Task: estimate the r2SCAN on r2SCAN+rVV10 geometries result for an N atom (in C10H24N3W; bonded to C and W) of the adsorbed product of the step W(NtBu)2(NMe2)2 → W(NtBu)2(NMe2)* + NMe2* on bare, unpassivated (100) TiN (areal coverage of 0.86 per square nanometer) (remark: the product may have lower forms).
Answer: Bader charge of N (ground state) -1.25 e, Bader charge of N (with the core hole, counting its charge) -1.18 e and adsorbate's gain of Bader electrons with the core hole (which overstates the charge transfer) 0.85

Q: What does r2SCAN give for Al on B's site next to N on B's site in h-BN (P63/mmc) (at the measured lattice, charge 0, atom: N with 2 B at 1.40 to 1.41 Å and 1 Al at 1.75 Å, 1.7 Å from the defect)?
A: The Bader charge of N (ground state) is -2.25 e and the change in the Bader charge of N (from the perfect crystal) is -0.03 e.

Q: What does r2SCAN on r2SCAN+rVV10 geometries give for an N atom (in C6H19HfN3; bonded to 2 C and Hf, and to Hf of the surface) of reacted Hf(NMe2)4 (split into C6H19HfN3 (with H from the slab, on Hf and O) and C2H7N (with H from the slab, with no bond to the surface)) on hydroxylated monoclinic HfO2(-111), with 2.3 terminal OH, 2.3 bridging OH and 2.3 H2O per nm² (coverage 0.76 per nm²) (remark: other products may be lower)?
A: The Bader charge of N (ground state) is -1.31 e, the Bader charge of N (with the core hole, counting its charge) is -1.21 e and the adsorbate's gain of Bader electrons with the core hole (which overstates the charge transfer) is 0.22.